Computed values

TM gives Zr5In2Sn [I4/mmm] (remark: doubtful: it includes the strain energy of another functional's geometry) a formation energy from the elements of -0.46 eV per atom.

PET-OMat-S (machine-learned potential) gives Sc₆Ru₃Pt₂ [Immm] an incompressibility of 116 GPa.